Simulation summary

InAs (F-43m) with C on 3.12% of the As sites (5.6×10²⁰ cm⁻³) (periodic array of neutral dopants, at the undoped r2SCAN+rVV10 lattice, no spin-orbit coupling) was studied in TASK on r2SCAN geometries (remark: the same calculation in HSE06 missed its lab check), where its increase in the optical absorption threshold energy equals 0.245 eV, its m*_opt (holes) equals 0.475 m0 and its intraband plasma frequency equals 1.27 eV. oxygen vacancy near the a-Al2O3/a-InGa3Zn2O8 interface (3.9 Å into the amorphous InGa3Zn2O8 from interface 2, at a site bonded to 2 Ga + 1 Zn) was studied in HSE06 (remark: one site in one model; one charge is only metastable; the glass itself may hold the carrier; a lower structure may be missing; this method missed its lab check; includes rebonding), where its Franck–Condon (vertical) transition level from charge +1 to +2, above E_v of a-InGa3Zn2O8 equals 0.86 eV, its reorganisation energy released in charge state +2 after vertical charge transition from +1 equals 2.41 eV and its offset ΔQ of the potential energy minima in the configuration coordinate diagram, +2/+1 equals 16.6 amu^½ Å. Within r2SCAN+rVV10 on rescaled r2SCAN geometries, B trapped at a vacancy of W in Si2 W1 (I4/mmm, No. 139) (B next to 4 Si and 3 W) (remark: not checked against measurements) is found to have an E_b of interstitial B to the vacancy (no ZPE, E_b > 0 for attraction) of 0.81 eV and an E_b(B–vacancy) for interstitial B (positive = bound, incl. r²SCAN ZPE) of 0.80 eV. The reaction H* + H* → H2(g) (recombinative desorption) at two neighbouring top atoms (In-H and Ga-H) on H-covered GaN(0001) surface (H on three top atoms in four, 1.05 nm² cell) was studied in HSE06-D3(BJ)//r2SCAN+rVV10 (remark: r2SCAN+rVV10 missed its lab check on barriers), where its E_act equals 1.57 eV, its reverse activation energy from the adsorbed products equals 0.14 eV and its energetic span of the reaction path, desorption included (largest rise from any state to a later one) equals 1.67 eV. dissociative ionization of gas-phase SnF(NH2) by electron impact to give Sn(NH2)⁺ + F + 2e⁻ was studied in CCSD(T)//ωB97X-D3(BJ) (remark: not checked against measurements), where its thermochemical onset at 0 K equals 11.86 eV. Within r2SCAN + Boltzmann transport with a constant mean free path, ZrAl3-type Pd3Tl (I4/mmm) (r2SCAN structure) (remark: this method missed its lab check) is found to have an ordinary low-field Hall coefficient R_H for B ∥ a at 295 K (negative for electrons) of 21.6 ×10⁻¹⁰ m³/C, a low-field ordinary Hall coeff. (295 K, B ∥ c, n-type negative) of -0.250 ×10⁻¹⁰ m³/C and an orientation-averaged normal Hall coefficient at 295 K (low field, negative for n-type conduction) of 14.3 ×10⁻¹⁰ m³/C. An S atom (in C2H5S; bonded to C, and to Si of the surface; accepting an H bond from O) of the adsorbed product of the step OH* + EtSH → SEt* + H2O on hydroxylated α-cristobalite SiO2(101) (single silanols, 4.9 OH/nm²) (coverage 0.61 per nm²) was studied in r2SCAN ΔSCF on r2SCAN+rVV10 geometries (remark: its lab check passed, but had no case like this; the product may have lower forms), where its binding energy E_b of the sulfur 2p3/2 level with respect to the vacuum level of the surface without adsorbates (calibrated to one measured line) equals 168.51 eV. Within r2SCAN+rVV10, a free-standing (111) film of 5 cation layers cut from non-polar orthorhombic (Pbcn) HfO2 (indexed on a 4.9 × 5.7 × 5.2 Å cell, with 4 H2O taken up on each face per 48 Å² cell) (remark: this method missed its lab check) is found to have a surface energy σ (mean of both faces, relative to the crystal and free H2O at 0 K) of -0.30 J/m2 and a reaction energy per H2O taken up by the bare film (negative if exothermic) of -1.510 eV. Within RPBE on rescaled r2SCAN geometries, H trapped at a vacancy in Pd (Fm-3m, No. 225) (remark: not checked against measurements; run without spin, though r2SCAN would give the crystal moments) is found to have a log10 of the vacancy concentration per host atom required to trap 50% of the H at 100 °C of -1.4, a log10 of the vacancy concentration per host atom required to trap 50% of the H at 400 °C of -0.6 and a log10 of the vacancy concentration per host atom required to trap 50% of the H at 800 °C of -0.2. a single gas-phase pair of neutral Sc and Sn atoms (lowest electronic state found, relative to the separate atoms) was studied in scalar-relativistic MP2 (remark: not checked against measurements), where its interaction energy ΔE_int at 1.3 Å equals 49.97 eV, its interaction energy ΔE_int at 1.4 Å equals 33.20 eV, its interaction energy ΔE_int at 1.5 Å equals 21.85 eV, its interaction energy ΔE_int at 1.6 Å equals 14.22 eV, its interaction energy ΔE_int at 1.8 Å equals 5.559 eV and its interaction energy ΔE_int at 2 Å equals 1.575 eV. Within r2SCAN, an O atom (bonded to 3 In; 3.06 Å from the defect) at an O vacancy (charge 0; the missing O was bonded to 3 In and 1 Ga; nearest metals Ga at 1.6 Å, In at 1.9 Å, In at 2.4 Å, In at 2.4 Å and Ga at 3.5 Å) in amorphous InGaZnO_x (In/Ga/Zn molar ratio 2/1/2) (remark: not checked against measurements; a learned potential made the glass; with the core hole its sign may differ) is found to have a ΔE_B(O 1s, initial state) with respect to the pristine-film O average of -0.24 eV and an initial-state O 1s core-level shift (CLS) from the same atom's binding energy in the pristine structure of 0.23 eV. the C-doped (20-21)[1-210] symmetric tilt grain boundary in hcp Ru (1.39 solute atoms per nm²) was studied in RPBE (remark: the same calculation in r2SCAN missed its lab check), where its ΔE_seg of the lowest-energy segregation site vs. the most stable bulk Ru site (negative = favourable) equals -1.15 eV. The reaction Sn* + 4 F* + HNMe2(g) → Sn vacancy + SnF3(NMe2)(g) + HF(g) at a top Sn atom (originally bonded to 6 F) on (001) facet of SnF4 (1.65 nm² cell) was studied in rev-vdW-DF2//r2SCAN+rVV10 (remark: r2SCAN+rVV10 missed its lab check on which materials etch), where its ΔE_rxn per atom removed (overall reaction) equals 3.53 eV. Within ωB97M-V//ωB97X-D3(BJ), gaseous SiHClI2 (name: chlorodiiodosilane) is found to have an I 5p AO contribution to the ionized MO (vertical ionization) of 98 % and a √⟨r²⟩ of the orbital emptied upon vertical ionization of 2.5 angstrom. Within LAK on r2SCAN geometries, an O atom (bonded to 3 Ga; 1.86 Å from the defect) at an O vacancy holding two H (charge +2; as one H on metal and a hydroxyl; the missing O was bonded to 3 Ga; nearest metals Ga at 2.0 Å, Ga at 2.2 Å, Ga at 2.6 Å, Ga at 3.2 Å and Ga at 3.4 Å) in amorphous indium gallium oxide with an atomic In:Ga ratio of 1:5 (remark: such values missed their lab check; a learned potential made the glass) is found to have a C_Q(¹⁷O) of 3.50 MHz. Ge1 Pt1 Sc1 (Pnma, No. 62) (r2SCAN structure, axes b < a < c) was studied in LAK + Boltzmann transport with a constant mean free path (remark: the same calculation in r2SCAN missed its lab check; so anisotropic that a polycrystal's value can lie far from the mean), where its ordinary low-field Hall coefficient R_H for B ∥ a at 295 K (negative for electrons) equals 3.40 ×10⁻¹⁰ m³/C, its ordinary R_H (B ∥ b, B → 0, 295 K) equals 2.40 ×10⁻¹⁰ m³/C, its low-field ordinary Hall coeff. (295 K, B ∥ c, n-type negative) equals 1.87 ×10⁻¹⁰ m³/C and its orientation-averaged normal Hall coefficient at 295 K (low field, negative for n-type conduction) equals 2.56 ×10⁻¹⁰ m³/C. An O atom (bonded to 2 In and 1 Ga at 1.87 to 2.13 Å) in underdense amorphous InGaZnO4 of density 5.24 g/cm³ (defect-free, quenched sample 7) was studied in r2SCAN (remark: such values missed their lab check; a learned potential made the glass), where its C_Q(¹⁷O) equals 3.44 MHz and its asymmetry η_Q of the quadrupole coupling tensor equals 0.46. Within rev-vdW-DF2, the band of the antisymmetric Si-H stretch of SiH3 bonded to Si (one mode per cell) at the reacting site after the step SiH4(g) → SiH3* + H* (at the two atoms of one dimer (bare Si and bare Si)) on clean Si0.75Ge0.25(001)-2×1 (2.4 nm² cell) (remark: the product may have lower forms) is found to have a ⟨d⟩ of the stretching bonds of 1.496 angstrom. The reaction [C4H8O]H* + Hf(NMe2)4 → [C4H8O]Hf(NMe2)3* + HNMe2 (Hf(NMe2)4 = tetrakis(dimethylamido)hafnium) at a full inhibitor layer of butanal (bound by butanal + H* → C4H9O*; 3.0 per nm²), less one molecule per cell, on hydroxylated monoclinic ZrO2(-111) with 4.5 bridging OH nm⁻² (1.33 nm² cell, gas at 10 Pa) was studied in transition-state theory on r2SCAN+rVV10 (remark: not checked against measurements; an unconfirmed saddle; the separated products may be too high; with estimated vibrations), where its log10 of the site-normalised net rate (s⁻¹) at 150 °C, parallel reactions not considered equals -0.8, its log10 of the site-normalised net rate (s⁻¹) at 250 °C, parallel reactions not considered equals -0.1 and its log10 of the site-normalised net rate (s⁻¹) at 350 °C, parallel reactions not considered equals -1.4. The reaction Zr(NMe2)4 → Zr(NMe2)3* + NMe2* (with further changes of bonds; Zr(NMe2)4 = tetrakis(dimethylamido)zirconium) on OH-covered Cu2O(100) (5.6 bridging OH per nm²), a model for native Cu oxide (1.43 nm² cell) was studied in rev-vdW-DF2//r2SCAN+rVV10 (remark: r2SCAN+rVV10 missed its lab check on barriers; crowded by its periodic images; the saddle may be that of another motion), where its E_TS relative to the separated reactants equals -0.63 eV. Within ωB97M-V/SMD//B3LYP-D4 with no outer waters, [BOF(OH)2]2- in aqueous media (tetrahedral, singlet) is found to have an intrinsic atomic orbital partial charge on boron of 0.85 e, an IAO-derived charge of ligand F of -0.64 e, an average IAO charge per hydroxide ligand of -0.51 e, an IAO charge q(O) of the oxo group of -1.19 e and a partial charge on the most positive H atom from intrinsic atomic orbital analysis of 0.374 e. Within transition-state theory on PBEsol with r2SCAN+rVV10's prefactor, a single Ru adatom on the Mo_0.75Au_0.25 top layer of Mo(110) (remark: not checked against measurements; the added element's arrangement is assumed; the prefactor is assumed, and may be tenfold off) is found to have a k_ex per path, adatom ↔ surface atom (T = 25 °C) of 0.052 s⁻¹, a k_ex per path, adatom ↔ surface atom (T = 100 °C) of 28 s⁻¹, a k_ex per path, adatom ↔ surface atom (T = 250 °C) of 37000 s⁻¹ and a k_ex per path, adatom ↔ surface atom (T = 400 °C) of 2e+06 s⁻¹. Migration of the O interstitial in Pd2 Si1 (P-62m, No. 189) (at the highest saddle for diffusion along [001], O next to 1 Si) was studied in r2SCAN, where its lowest of the three local vibrational mode energies of O (host atoms fixed) equals 25 meV, its O LVM energy (middle of 3 modes, fixed host) equals 40 meV and its ħω_max of the three O modes (fixed host) equals 96 meV. Within r2SCAN-D4//ωB97X-D3(BJ), the gas-phase DEA reaction C2F5CN + e⁻ → CF3CFCN + F⁻ (parent molecule: pentafluoropropionitrile) (remark: not checked against measurements) is found to have a thermochemical onset at 0 K of 1.01 eV.